First-principles data

Calculations on AlIn3N4 (R3m) with HSE06 yield a calculated VBM–CBM gap of 1.1 eV.

With BEEF-vdW, we obtain for Ta4GaSi (I422) an E_f of -0.4 eV per atom.

Calculations on RbSnP (P3m1) with PET-OMat-S (machine-learned potential) yield a G_Hill of 14.89 GPa, a VRH Young's modulus of 37.51 GPa, a single-crystal elastic constant C11 of 57.21 GPa, a single-crystal elastic constant C12 of 17.89 GPa, a single-crystal elastic constant C13 of 11.75 GPa and a single-crystal elastic constant C33 of 41.44 GPa.

Calculations on β-gallium selenide (P63/mmc) (-0.75% uniaxial strain along [1-100]) with r2SCAN+D3(BJ) yield an average transverse strain of 0.165 %.